At the PBEsol level, Hf2WMo3N6 in P3m1 (+1.6% uniaxial strain along [0001]) shows a density of states within about 0.4 eV of the Fermi level of 0.391 states/eV per atom, an energy relative to the unstrained cell of 5.191 meV/atom and a uniaxial stress, positive in tension of 10.08 GPa.
At the GFN1-xTB (tight binding) level, C2Ge2Si3Sn in P3m1 (+2% equibiaxial strain in (0001), other strain components zero) shows a density of states within about 0.4 eV of the Fermi level of 0.112 states/eV per atom, an energy relative to the unstrained cell of 9.488 meV/atom and a mean in-plane stress, positive in tension of 4.164 GPa.
At the r2SCAN+D3(BJ) level, TiSn3Se8 in P2/m (+2.25% biaxial strain in the (100) plane, other dimensions held) shows a density of states within about 0.4 eV of the Fermi level of 0.236 states/eV per atom, an energy relative to the unstrained cell of 10.23 meV/atom and a mean in-plane stress, positive in tension of 2.769 GPa.
According to LDA (VWN)+SOC, Pt3Se8Zr in P2/m has a density of states within about 0.4 eV of the Fermi level of 0.286 states/eV per atom.
According to PBEsol, Sr3Zr2NbO9 in P-3m1 has a density of states within about 0.4 eV of the Fermi level of 0.193 states/eV per atom.
At the LDA level, Fe2Ni9Pd in Cmmm shows a density of states within about 0.4 eV of the Fermi level of 1.146 states/eV per atom, a spin polarisation near the Fermi level of -43.24 % and a largest spin moment on one atom of 2.707 μB.
According to r2SCAN+D3(BJ), B7InP8 in Pmm2 has a density of states within about 0.4 eV of the Fermi level of 0.084 states/eV per atom.
According to vdW-DF-C09, ClCrN2Zr in F222 (using the VZrN2Cl cell parameters) (remark: doubtful) has a density of states within about 0.4 eV of the Fermi level of 0.518 states/eV per atom.